Calculated properties

Sn4Ge4Se5Te3 (space group Pm) by TPSS (remark: doubtful: it includes the strain energy of another functional's geometry) => formation energy -0.30 eV per atom
AgY<sub>2</sub>NaSe<sub>4</sub> (space group P2/m), neutral Y monovacancy (V<sub>Y</sub>) (site 1 of 2), 32-atom cell, μ<sub>i</sub> = μ<sub>i</sub>(pure element) by r²SCAN+rVV10 => formation enthalpy 7.51 eV
Co4NiSi10 (space group I4/mmm), Ir substituting for Co (site 2 of 2), 6.25% Ir by DFT-PBEsol => near-Fermi-level density of states (DOS, window half-width ≈ 0.4 eV) 0.294 states/eV per atom
Mg3LuSc2N3O3 (space group C2/m) by DFT-HSE06 => cell volume per atom 11.0 A^3/atom
Ag<sub>2</sub>LaMg (space group P6<sub>3</sub>/mmc) by PET-OMAD-S (machine-learned potential) => formation energy -0.25 eV per atom
IrHfCa (space group P4/nmm), (100) face, 6.7 Å thick film by TM (remark: doubtful: it includes the strain energy of another functional's geometry) => E<sub>surf</sub> 1.52 J/m^2
Zr2Ag3 (space group P4/nmm), (100) surface, 3.5 Å film by mBEEF (remark: doubtful: it includes the strain energy of another functional's geometry) => E<sub>surf</sub> 1.51 J/m^2
In<sub>3</sub>ScGa<sub>2</sub>N<sub>6</sub> (space group P1) by PET-OMat-S (machine-learned potential) => formation energy -0.39 eV per atom
Y4CoNi2Ga (space group Pmm2) by PET-OMat-S (machine-learned potential) => G<sub>Hill</sub> 21.23 GPa, isotropic Young's modulus in the Voigt–Reuss–Hill (VRH) scheme 57.95 GPa, maximum zone-centre vibrational frequency of the computational cell 203.4 cm⁻¹, Y<sub>4</sub>Co<sub>3</sub>Ga–Y<sub>4</sub>Ni<sub>3</sub>Ga mixing energy (Pmm2 endmembers as reference) 6.948 meV atom⁻¹, Poisson's ratio (Hill) 0.365, polycrystalline longitudinal elastic wave velocity v<sub>l</sub> 4.091 km/s
Al<sub>5</sub>InAs<sub>6</sub> (space group C2), (100) face, 12.2 Å thick film by EV93 => ionization energy 5.04 eV
AgLaOSe (space group P4/nmm), (100) face, 4.1 Å thick film by DFT-r2SCAN => ionization energy 4.65 eV
Al<sub>2</sub>GaB<sub>2</sub>P<sub>4</sub>N (space group Imm2) by PET-MAD-S 1.6 (machine-learned potential) => G<sub>Hill</sub> 78.36 GPa, isotropic Young's modulus in the Voigt–Reuss–Hill (VRH) scheme 191.2 GPa, maximum zone-centre vibrational frequency of the computational cell 833.3 cm⁻¹, GaAl<sub>2</sub>B<sub>2</sub>N<sub>5</sub>–GaAl<sub>2</sub>B<sub>2</sub>P<sub>5</sub> mixing energy (Imm2 endmembers as reference) 164.9 meV atom⁻¹, Poisson's ratio (Hill) 0.220, polycrystalline longitudinal elastic wave velocity v<sub>l</sub> 8.258 km/s
Fe<sub>5</sub>V<sub>4</sub>Nb (space group P4/mmm), (110) face, 4.0 Å thick film by DFT-r2SCAN (remark: doubtful) => near-Fermi-level density of states (DOS, window half-width ≈ 0.2 eV) 0.788 states/eV per atom, spin polarization around the Fermi energy -17.39 %, highest spin moment of any atom 2.664 μB
GaRh<sub>2</sub>Hf (space group P4/mmm), neutral Hf monovacancy (V<sub>Hf</sub>), 32 atoms/cell by DFT-HSE06 => near-Fermi-level density of states (DOS, window half-width ≈ 0.4 eV) 0.245 states/eV per atom
WNbHfC<sub>3</sub> (space group P3m1), (11-20) face, 4.7 Å thick film by PET-MAD-S 1.6 (machine-learned potential) => E<sub>surf</sub> 3.45 J/m^2
NbW4CN4 (space group P3m1), As substituting for N (site 2 of 4), 1 in 16 by DFT (LDA) => near-Fermi-level density of states (DOS, window half-width ≈ 0.4 eV) 0.308 states/eV per atom